compound & case & theory & remark & E$_{a}$(molecular desorption, 250 °C) in the Arrhenius rate law [eV] & decadic logarithm of the molecular desorption rate constant in s⁻¹ at 150 °C & decadic logarithm of the molecular desorption rate constant in s⁻¹ at 250 °C \\
\hline
amorphous SiO2 with 4.1 OH per nm² & HfI4 adsorbed on a full inhibitor layer of bis(dimethylamino)dimethylsilane (bound by SiMe2(NMe2)2 + H* → SiC4H12N* + C2H7N; 2.1 per nm²), 1.45 nm² cell & transition-state theory on optB88-vdW//r2SCAN+rVV10 & not checked against measurements; one patch of a glass that a learned potential made; the slab has a lower form; with estimated vibrations & 0.59 & 11.5 & 12.9 \\